DFT results

Calculations on polar orthorhombic (Pca21) ZrO2 with Y on 6.25% of the cation sites and compensating vacancies on 1.56% of the O sites (clamped to the polar phase's (001) plane at -1% biaxial strain, in its own lowest orientation, one quasi-random Zr30Y2O63 cell) with r2SCAN+rVV10 yield a volume per cation site of 33.80 Å³ and a mean in-plane stress (positive if tensile) of -4.5 GPa.
With optB88-vdW//rev-vdW-DF2, we obtain for the reaction 3/2 Ru(s) + O3(g) → 3/2 RuO2(s) (remark: not checked against measurements) an electronic reaction energy of -7.05 eV, a reaction free energy with each gas at 1 bar (200 °C) of -5.96 eV, a reaction free energy with each gas at 1 bar (300 °C) of -5.75 eV and a reaction free energy with each gas at 1 bar (400 °C) of -5.54 eV.
Calculations on an O atom (bonded to 2 In and 2 Zn at 1.99 to 2.24 Å) in a-InZnO (In:Zn = 1:2) (defect-free, quenched sample 2) with DFT (r2SCAN) (remark: such values missed their lab check; a learned potential made the glass) yield a quadrupole coupling C_Q of ¹⁷O of 2.44 MHz and a field-gradient asymmetry η of 0.51.
With r2SCAN+rVV10, we obtain for the reaction C4H9S* + H2O → BuSH + OH* at a full inhibitor layer of butanethiol (bound by BuSH + OH* → C4H9S* + H2O; 3.1 per nm²) on amorphous Ta2O5 with 4.7 OH per nm² (1.27 nm² cell) (remark: this method missed its lab check on layers' densities and losses; one patch of a glass that a learned potential made; the slab has a lower form) an activation barrier (from the adsorbed state) of 0.61 eV, a transition-state energy (relative to the separated reactants) of -0.30 eV, a reaction energy (from the separated reactants to the adsorbed products) of -0.76 eV, a reaction energy (from the separated reactants to the separated products) of 0.08 eV and a desorption energy of the gaseous product of 0.83 eV.
Calculations on oxygen interstitial (O_i) in amorphous InGaZnO4 (at a site where it rests at charge 0 as a peroxide ion, with O bonded to Ga at 2.00 Å, Zn at 2.28 Å, and O bonded to Ga at 1.93 Å, Zn at 2.14 Å, In at 2.43 Å) with HISS (remark: a learned potential made the glass; not checked against measurements, and a related check on crystals missed; a single hole may be bound too weakly; one site in one model; includes a lasting rearrangement of the glass; a lower form of another sort isn't counted) yield a transition level below conduction band (-1/-2) of 1.95 eV and a transition level above valence band (-1/-2) of 1.30 eV.
With rev-vdW-DF2, we obtain for the reaction RhCp(CO)2* + H* → Rh(CO)2* + CpH* on Rh(111) precovered with 5.1 H per nm² (1.57 nm² cell) (remark: this method missed its lab check on clean surfaces' barriers; only an estimate, as no saddle converged) an activation barrier from the separately adsorbed reactants of 1.78 eV.
With PBE0-D3(BJ), we obtain for the gas-phase reaction InCl2(NMe2) → InHCl2 + MeN=CH2 (remark: not checked against measurements) a reaction enthalpy at 298 K of 101.5 kJ/mol and a reaction entropy at 298 K and 1 bar of 164 J/(mol K).
Calculations on migration of the S_O–V_O pair in β-Ga2O3 (path: the lowest for long-range travel along one line, charge +2) with DFT (PBEsol) (remark: not checked against measurements) yield a migration barrier of 1.88 eV, a migration volume (positive if pressure raises the barrier) of -6.0 Å³, a slope of the migration barrier with tensile biaxial strain in the (001) plane of 178 meV/% and a slope of the migration barrier with tensile strain under uniaxial stress along [100] of 167 meV/%.
With r2SCAN+rVV10, we obtain for a free-standing (110) film of 8 cation layers cut from polar orthorhombic (Pca21) HfO2 (polar axis c, with 3 HF taken up on each face per 36 Å² cell) (remark: not checked against measurements) a surface stress along the cell's 5.04 Å edge (positive if tensile) of -0.31 N/m, a surface stress perpendicular to the cell's 5.04 Å edge (positive if tensile) of -0.40 N/m and a magnitude of the shear surface stress along the cell's 5.04 Å edge of 0.01 N/m.
With DFT (r2SCAN), we obtain for the D023 Al3Zr(114) / 4 atomic planes of hcp Ru(0001) / D023 Al3Zr(114) junction (listed from the bottom up, matched at 2:18:2 surface cells, strained by up to 3%, close-packed rows parallel, the two leads aligned) (remark: this method missed its lab check; an idealized interface; a lower structure may exist) a work of adhesion (between the Ru and the upper Al3Zr) of 4.26 J/m².
With HSE06 ΔSCF, we obtain for a Si atom (bonded to 4 O at 1.60 to 1.62 Å; 4.6 Å into the amorphous SiO2 from the interface) in a stack of model 2 of the SiO2/Si(110) interface (remark: atoms' shifts narrowly missed their lab check; one small model of the interface; the frozen core made Si's shifts 12% too large in test molecules; includes this model's interface dipole) a core-level Si 2p binding-energy shift (relative to the mean line inside the Si) of 3.98 eV.
Calculations on the ZrClF3···Al(CH3)2F product complex formed by gas-phase ligand exchange between ZrF4 and Al(CH3)2Cl (singlet) with ωB97X-D3(BJ) yield a Zr-F distance (bond that the reaction breaks) of 2.13 Å, a Zr-F Mayer bond order (bond that the reaction breaks) of 0.41, a Al-Cl distance (bond that the reaction breaks) of 4.39 Å, a Al-Cl Mayer bond order (bond that the reaction breaks) of 0.00, a Zr-Cl distance (bond that the reaction forms) of 2.33 Å and a Zr-Cl Mayer bond order (bond that the reaction forms) of 1.10.
Calculations on substitutional CH on the Se site in freestanding single-layer 1T-PtSe2 with hybrid DFT (HSE06) (remark: such values missed their lab check) yield a transition level above valence band (0/-1) of 0.75 eV, a transition level below conduction band (0/-1) of 1.23 eV and a transition level relative to the vacuum level (0/-1) of -5.39 eV.
With CCSD(T)//ωB97X-D3(BJ), we obtain for the gas-phase bond fission of SiH3(OAc) yielding SiH2(OAc) + H (remark: not checked against measurements) a bond dissociation energy at 0 K of 3.99 eV.
Calculations on the gas-phase dissociation AlMe2Et → AlMe2 + C2H5 with r2SCAN-D4//ωB97X-D3(BJ) (remark: not checked against measurements) yield a bond dissociation energy at 0 K of 2.97 eV.
Calculations on the Ga-F pair (Ga_Sn–F_O) in tetragonal rutile SnO2 (charge 0, atom: O with 1 Ga at 2.00 Å and 2 Sn at 2.05 to 2.06 Å, 2.0 Å from the defect) with PBEsol ΔSCF on r2SCAN geometries (remark: such values missed their lab check) yield a core-level O 1s binding-energy shift (relative to the perfect crystal) of -0.35 eV.
With HSE06 on r2SCAN geometries, we obtain for an In atom (bonded to 5 O; 2.74 Å from the defect) at interstitial H (charge +1; as a hydroxyl; nearest metals In at 2.5 Å, Zn at 2.5 Å, In at 2.7 Å, In at 2.7 Å and Zn at 2.7 Å) in amorphous In-Ga-Zn-O (In:Ga:Zn = 1:1:2) (remark: such values missed their lab check, which had only other elements; a learned potential made the glass; the sign means little, as η is near 1) a quadrupole coupling C_Q of ¹¹⁵In of -196 MHz.
Calculations on the reaction Mo((CH3)3CN)2Cl2(g) + CH3CH2OH(g) → Mo(s) + 2 CH3C(CH3)NH(g) + CH3CHO(g) + C2H4(g) + 2 HCl(g) with r2SCAN+rVV10//rev-vdW-DF2 (remark: this method missed its lab check, putting depositions too far uphill) yield an electronic reaction energy of 4.47 eV, a reaction free energy with each gas at 1 bar (200 °C) of 1.00 eV, a reaction free energy with each gas at 1 bar (300 °C) of 0.37 eV and a reaction free energy with each gas at 1 bar (400 °C) of -0.25 eV.
With DFT (r2SCAN), we obtain for a Zn atom (with a share of the trapped electrons; neighbours O at 1.97, 1.98 and 2.00 Å; nearest metal In at 2.80 Å; 4.17 Å from the defect) at interstitial H (charge -1; as a hydroxyl; nearest metals Zn at 2.4 Å, Zn at 2.4 Å, Zn at 2.6 Å, Zn at 2.8 Å and Zn at 2.9 Å) in a-InZnO (In:Zn = 1:5) (remark: a learned potential made the glass; it may ionize in a larger cell; metals trap two of the electrons, and in HSE06 such forms are almost never as stable as charge +1; includes a lasting rearrangement of the glass) a gain of s electrons in the atom's sphere (relative to the same atom without the defect) of 0.06.
Calculations on the reaction WCl5 → WCl4* + Cl* at a full inhibitor layer of acetic acid (bound by AcOH → C2H3O2* + ½ H2; 7.4 per nm²), less one molecule per cell, on bare W(110) surface (1.48 nm² cell) with r2SCAN+rVV10 (remark: the inhibitors move aside, over an unknown barrier) yield a Bader charge of the reacting Cl atom at the transition state of -0.61 e.
Calculations on the gas-phase electron-impact dissociative ionization HOCH2CH2OH + e⁻ → HOCH2CH2O⁺ (rearranged) + H + 2e⁻ (parent molecule: ethylene glycol) with CCSD(T)//ωB97X-D3(BJ) yield a thermochemical threshold energy at 0 K of 10.98 eV.
Calculations on the reaction B-N + HF → B-F + H-N of one molecule with one B-N bond in amorphous SiBCN with 8 at.% H (Si28B24N54C8H10 model) (at one 1.46 Å bond picked as typical, with the attacked B bonded to 3 N, and the leaving N to 1 B and 2 Si at angles of 81° and 83° to the bond) with r2SCAN+rVV10 (remark: this method missed its lab check on reaction energies; the glass is a bond-switching model; other bonds change too; this glass's gap and easiest reactions may be those of defects) yield a reaction energy (from the free gas and the empty glass, negative if favourable) of -1.11 eV.
With DFT (r2SCAN), we obtain for an O atom (bonded to 4 Zn at 1.89 to 1.96 Å) in a-InZnO (In:Zn = 1:3) (defect-free, quenched sample 4) (remark: such values missed their lab check; a learned potential made the glass) a quadrupole coupling C_Q of ¹⁷O of -0.75 MHz and a field-gradient asymmetry η of 0.76.
With HSE06-D3(BJ)//r2SCAN+rVV10, we obtain for the reaction Zn* + 2 HCl(g) + 2 CH3CN(g) → Zn vacancy holding 2 H + ZnCl2(CH3CN)2(g) at a top Zn atom (originally bonded to 3 O) on bare (10-10) surface of wurtzite ZnO (1.34 nm² cell) (remark: not checked against measurements) an overall reaction energy per atom removed of -2.30 eV.
With PBEsol on rescaled r2SCAN geometries, we obtain for a free-standing (110) slab, 0.69 nm thick, of intermetallic PtAl in P213, #198 (12 atomic layers, both faces Al-terminated and cut 0.65 Å above the next Al/Pt layer, 300 K, current along [001]) (remark: not checked against measurements) a ballistic conductance per width (Fermi level shifted by -0.2 eV) of 4.79 G₀/nm, a ballistic conductance per width (Fermi level shifted by -0.1 eV) of 4.41 G₀/nm, a ballistic conductance per width (Fermi level shifted by +0.1 eV) of 4.71 G₀/nm and a ballistic conductance per width (Fermi level shifted by +0.2 eV) of 4.09 G₀/nm.
Calculations on Al(CH3)3Cl* + Rh(PF3)2* -> Rh(CH3)(PF3)2* + Al(CH3)2Cl* on Al/Rh-terminated RhAl (110) with harmonic transition-state theory on r2SCAN+rVV10//rev-vdW-DF2 (remark: the same calculation in rev-vdW-DF2 missed its lab check on barriers; only an estimate, as no saddle converged; further bonds break past the saddle) yield a log10 of the backward rate constant in s⁻¹ (300 °C, per site at unit coverages) of 1.1.
Calculations on the reaction Si-O + H2O → Si-OH + H-O of one molecule with one Si-O bond in vitreous Na2Si2O5 (at one 1.56 Å bond picked as typical, with the attacked Si bonded to 4 O, and the leaving O to 1 Si and 3 Na at angles of 112°, 113° and 144° to the bond) with transition-state theory on r2SCAN+rVV10 (remark: not checked against measurements; a learned potential made the glass; other bonds change too; the search is unsure in glasses with a metal; the attacked bond doesn't fully break; includes a lasting rearrangement of the glass; no tunnelling or back reaction) yield a log10 of the rate per bond in s⁻¹ (in equilibrium with the gas at 1 bar, 400 °C) of -2.9 and a log10 of the rate per bond in s⁻¹ (in equilibrium with the gas at 1 bar, 900 °C) of 0.5.
Calculations on the gas-phase dissociative electron attachment e⁻ + MgH(tBu) → MgH + tBu⁻ with B2GP-PLYP-D3(BJ)//ωB97X-D3(BJ) (remark: not checked against measurements) yield a thermochemical threshold energy at 0 K of 2.15 eV.
Calculations on β-phase Ga2O3 (C2/m) at a doping level of 1.6×10²¹ cm⁻³ (Ce substituting for 4.17% of the Ga atoms) (periodic array of neutral dopants, site beside 6 O, at the undoped r2SCAN lattice, site symmetry m, no spin-orbit coupling) with HSE06 on r2SCAN geometries (remark: not checked against measurements) yield a calculated mean energy of the minority-spin impurity band in the gap (above the valence band edge) of 0.13 eV, a calculated bottom of the minority-spin impurity band in the gap (above the valence band edge) of 0.06 eV, a calculated top of the minority-spin impurity band in the gap (above the valence band edge) of 0.15 eV, a filling of the minority-spin impurity band in the gap of 100 %, a share on Ce of the minority-spin impurity band in the gap of 7 % and a share on Ce's neighbors of the minority-spin impurity band in the gap of 54 %.
Calculations on Sn replacing In near the interface of an amorphous HfO2 layer on amorphous In2O3 (3.0 Å into the amorphous In2O3 from interface 1) with TASK (remark: one site in one model; shallow levels aren't counted; includes a wider rearrangement of the stack) yield a stable charge with the Fermi level at the VBM of amorphous In2O3 of 3 e and a stable charge with the Fermi level at the CBM of amorphous In2O3 of 1 e.
Calculations on the etch step (*O)SiF3 + HF(g) + HF(g) → *OH + HF(g) + SiF4(g) (HF breaking the last Si-O back bond, with a second HF as the proton's relay; once the site has reacted with 2 HF) on a-SiO2 surface, OH coverage 4.1 nm⁻² (at a site where one Si atom starts bonded to F at 1.56, F at 1.57, F at 1.57, O at 1.60 Å, 1.45 nm² cell) with r2SCAN+rVV10 (remark: one patch of a glass that a learned potential made; one site of one small amorphous model; the surface is metastable, as it has a lower form) yield a zero-point correction to the activation barrier (from the adsorbed state) of -0.06 eV, a zero-point correction to the transition-state energy (relative to the separated reactants) of 0.09 eV, a zero-point correction to the co-adsorption energy of both molecules before reaction of 0.15 eV and a zero-point correction to the reaction energy (from the separated reactants to the separated products) of 0.08 eV.
With ωB97X-D3(BJ), we obtain for gaseous BHFCl (name: chlorofluoroborane) a zero-point energy of 0.447 eV.